{"compound": "a-Ga-Zn-O (cation ratio Ga:Zn = 1:1)", "system": "Zn atom (neighbours O at 1.87, 1.93, 1.97 and 2.10 Å; nearest metal Zn at 2.85 Å; 2.47 Å from the defect) at an O vacancy (charge +2; the missing O was bonded to 2 Ga and 2 Zn; nearest metals Ga at 2.2 Å, Zn at 2.4 Å, Zn at 2.5 Å, Ga at 2.6 Å and Ga at 3.2 Å)", "method": "LAK on r2SCAN geometries", "remark": "such values missed their lab check; a learned potential made the glass", "⁶⁷Zn NQCC (C_Q) [MHz]": 24.2, "EFG tensor asymmetry": 0.76}
{"compound": "a-Ga-Zn-O (cation ratio Ga:Zn = 1:5)", "system": "Zn atom (bonded to 4 O; 3.88 Å from the defect) at an O vacancy (charge 0; the missing O was bonded to 1 Ga and 2 Zn; nearest metals Ga at 1.5 Å, Zn at 1.5 Å, Zn at 1.8 Å, Ga at 3.1 Å and Zn at 3.2 Å)", "method": "r²SCAN", "remark": "such values missed their lab check; a learned potential made the glass", "⁶⁷Zn NQCC (C_Q) [MHz]": 25.2, "EFG tensor asymmetry": 0.86}